Calculated properties

C10H12CoN6O6 in C2/c
functional: r2SCAN+rVV10
magnetic moment: 0.1 μB/atom

RuPuCsO<sub>6</sub> in P-1
functional: r2SCAN
magnetic moment: 0.0 μB/atom

Na2TlNiO4 in P2/m
functional: r2SCAN+U
magnetic moment: 0.0 μB/atom

CeCd3As3 in Cmcm
functional: r2SCAN+rVV10
magnetic moment: 0.0 μB/atom

PuCsHCl<sub>6</sub> in P1
functional: r2SCAN+U
magnetic moment: 0.4 μB/atom

ZrYSi in P4/nmm
functional: r2SCAN
magnetic moment: 0.0 μB/atom

Pu<sub>3</sub>K<sub>4</sub>RbO<sub>12</sub> in Im-3m
functional: r2SCAN
magnetic moment: 0.1 μB/atom

URb<sub>2</sub>CsO<sub>4</sub> in C2/m
functional: r2SCAN+U
magnetic moment: 0.0 μB/atom